Simulation summary

Within r2SCAN, SnCu$_2$BaS$_4$ [P3$_1$21] is found to have an effective mass of electrons of 0.19 m0.
Within r2SCAN, NiCoSrAs$_2$ [I$\bar{4}$m2] is found to have a mean net atomic charge of Sr from Bader analysis of 1.42 e, a mean net atomic charge of Co from Bader analysis of 0.17 e, a mean net atomic charge of Ni from Bader analysis of 0.00 e and a mean net atomic charge of As from Bader analysis of -0.80 e.
Within r2SCAN, Ca4Cu3Ag [Pmm2] is found to have an Im ε$_{inter}$ at ħω = 3 eV of 4.0 and an Im ε$_{inter}$ at ħω = 5 eV of 2.6.
Within r2SCAN, GaAg$_{15}$Mg$_4$ [P4/mmm] is found to have a wavelength at the reflectance minimum of 460 nm and a dip reflectivity R$_{dip}$ of 54 %.
α-U$_2$N$_3$ was studied in r2SCAN, where its Re ε$_r$ at 633 nm wavelength equals 8.4 and its imaginary part of the dielectric function at 633 nm equals 1.9.
Within r2SCAN, Ga$_2$Mn$_3$CrC$_2$ [P3m1] is found to have a minimum Cr–C interatomic distance of 1.98 angstrom, a minimum Mn–C interatomic distance of 1.98 angstrom, a minimum Cr–Ga interatomic distance of 2.65 angstrom and a minimum Mn–Ga interatomic distance of 2.65 angstrom.
Within r2SCAN, Hf$_{15}$SrO$_{31}$ [P1] is found to have a minimum Hf–O interatomic distance of 1.95 angstrom and a minimum Sr–O interatomic distance of 2.26 angstrom.
Zr4Mn3Rh [Pmmm] was studied in r2SCAN + spin-orbit coupling, where its magnetocrystalline anisotropy coefficient equals 0.28 MJ/m³, its MAE equals 0.084 meV per magnetic atom, its magnetocrystalline anisotropy field μ₀H_A equals 1.2 T, its magnetic hardness parameter κ equals 1.03, its upper bound on (BH)_max equals 65 kJ/m³ and its spin magnetization equals 0.57 T.
TbK$_3$Si$_2$O$_7$ [P6$_3$/mcm] was studied in r2SCAN shifted to the HSE06 gap (remark: 4f levels left out), where its direct optical absorption onset E$_{onset}$ at 1 μm⁻¹ equals 6.32 eV, its computed excess of the optical onset over the energy gap equals 1.02 eV, its direct optical absorption onset E$_{onset}$ at 10 μm⁻¹ equals 7.58 eV, its absorption coefficient at 589 nm from direct transitions equals 0.00 per μm and its theoretical maximum power conversion efficiency of a 0.5 μm thick solar cell from direct absorption equals 0.0 %.
Within r2SCAN, Sc$_4$C$_2$PS [P$\bar{6}$m2] is found to have an Im ε$_{inter}$ at ħω = 0.5 eV of 2.4, an Im ε$_{inter}$ at ħω = 0.75 eV of 7.7, an Im ε$_{inter}$ at ħω = 1 eV of 13, an Im ε$_{inter}$ at ħω = 1.25 eV of 9.3, an Im ε$_{inter}$ at ħω = 1.5 eV of 7.8 and an Im ε$_{inter}$ at ħω = 2 eV of 8.2.
Within r2SCAN+U+rVV10, MoAg$_2$RbBr$_8$ [P$\bar{1}$] is found to have a Mo magnetic moment of 2.03 Bohr magnetons.
Within r2SCAN, Y2RhIr [P4/mmm] is found to have a mean net atomic charge of Y from Bader analysis of 1.66 e, a mean net atomic charge of Rh from Bader analysis of -1.52 e and a mean net atomic charge of Ir from Bader analysis of -1.79 e.
Ga$_2$ZnTeSe$_3$ [P1] was studied in r2SCAN+rVV10, where its formation energy from the elements equals -0.7 eV atom⁻¹.
Within r2SCAN, RhCaF$_6$ [P312] is found to have a net magnetization of 0.0 μB/atom.
Rb4CuAuP2 [C2/m] was studied in r2SCAN+rVV10, where its volume equals 29 Å³/atom.
Within r2SCAN+U, MgV$_3$O$_{13}$P$_3$ [P2$_1$/m] is found to have an effective DOS N$_v$ (T = 300 K) of 3e+20 per cm³, an energy separation to the next valence band of the same spin of 0.19 eV and an energy offset to the valence-band maximum of the other spin channel of 0.25 eV.